DFT results

Within CCSD(T)//ωB97X-D3(BJ), the gas-phase dissociative electron attachment e⁻ + GeMeBr3 → GeBr3 + CH3⁻ (remark: not checked against measurements) is found to have a thermodynamic energy threshold E_thr at 0 K of 3.20 eV.